Calculated properties

crystal, symmetry, system, theory, result
Co2Si, Pnma, -, r²SCAN, "J_s 0.57 T; magnitude of the spin polarisation of the Fermi-level density of states 29 %; lowest energy among non-FM spin configurations, referenced to FM 16 meV per magnetic atom"
ScCoGe, Pnma, -, r²SCAN, "rms group velocity of electrons at the Fermi energy 2.08 10⁵ m/s; plasma frequency for light polarized along a 1.39 eV; Drude plasma frequency for E ∥ b 1.55 eV; ω_p,c 1.46 eV"
PtSeS, No. 156, -, r²SCAN+rVV10, D_calc 8.55 g/cm³; energy above the lowest-energy combination of other phases 11 meV/atom; cohesive energy of the solid 4.40 eV atom⁻¹
Ca3Cu3Ga8, Immm, (121) surface, r²SCAN, workfunction 3.82 eV